DFT results

Within LDA, the (100) face of Ni₂HfGe₂ (P4/nmm) (3.8 Å thick film) is found to have a calculated band gap of 0.0 eV.

Within WC, the (100) surface of LiBaBi (P4/nmm) (10.0 Å film) is found to have a calculated band gap of 0.6 eV.

Within vdW-DF-cx, La₃Pt₄Zn₂Cd₂ (Imm2) is found to have a calculated band gap of 0.0 eV.

Within HSE06, the (110) surface of Ca5Ag4Zn (P4/mmm) (7.8 Å film) is found to have a calculated band gap of 0.0 eV.

LaPtAlSi₂ (I4mm) was studied in HSE06, where its calculated band gap equals 0.0 eV.

Within HSE06, MoCoGa (I4mm) is found to have a calculated band gap of 0.0 eV.

An isolated sheet of W₂MoS₆ (Cm) (layer number N = 1) was studied in HSE06@PBE, where its calculated band gap equals 2.2 eV.

Within vdW-DF-C09, the (110) face of AgCuAu₂Sn₂ (Cmme) (10.6 Å thick film) is found to have a calculated band gap of 0.0 eV.

The (101̄1) face of AuAg (P3̄m1) (9.6 Å thick film) was studied in PBEsol+D3(BJ), where its calculated band gap equals 0.0 eV.

Rh₃Al (I4/mmm) was studied in BEEF-vdW, where its calculated band gap equals 0.0 eV.

Ni₅SiAs (P4/mmm) was studied in HSE06, where its calculated band gap equals 0.0 eV.

Hf3Ti2N5 (I4/mmm) was studied in PBEsol+DMFT, where its calculated band gap equals 0.0 eV.

The (110) face of Ti₄IrCu (P4/mmm) (8.5 Å thick film) was studied in HSE03, where its calculated band gap equals 0.0 eV.

Within r²SCAN+SOC, the (10-11) surface of Pt2CuIn4 (R-3m) (7.4 Å film) is found to have a calculated band gap of 0.0 eV.

The (001) surface of Ca2Pd2In3 (C2/m) (13.6 Å film) was studied in r²SCAN+D3(BJ)-ATM, where its calculated band gap equals 0.0 eV.

Within BLYP, the (001) face of VSn (I4/mmm) (14.8 Å thick film) is found to have a calculated band gap of 0.0 eV.